GeNb₂O₆ (R3)
functional: DFT-PBEsol
electron effective mass: 2.78 mₑ